Computed values

With r²SCAN+D3(BJ), we obtain for an atomically thin sheet of TaSTe in #160 (2-layer) a cleavage energy of 0.5 J/m².
Calculations on ordered AgBr0.25Cl0.75 in #221 with r2SCAN meta-GGA yield a mean electronic relative permittivity of 4.692, a long-wavelength refractive index (mean over directions) of 2.166 and a birefringence (extraordinary less ordinary index) of 0.000.
Calculations on an As_Zr× center in TiP-type ZrAs in #194 (32-atom supercell, Zr-rich conditions) with SevenNet-l3i5 (machine-learned potential) yield a defect formation energy of 5.3 eV.
Calculations on TiPtSi2 in #6 with DFT (PBE) yield a density of states within about 0.4 eV of the Fermi level of 0.588 states/eV per atom.